Calculated properties

first transition state in the aqueous oxidation of the Ge-Si bond of GeH(SiH3)(OH)-SiH3 (a cluster model of SiGe) by peracetic acid with HF, 3 further explicit waters, etchant at 1 mol/L, its parts already together, multistep oxidation; at this point: Si-O forms and 3 H transfers by B3LYP-D4/C-PCM -> Ge–Si(leaving group) distance 2.406 Å, magnitude of the imaginary vibrational frequency 143 1/cm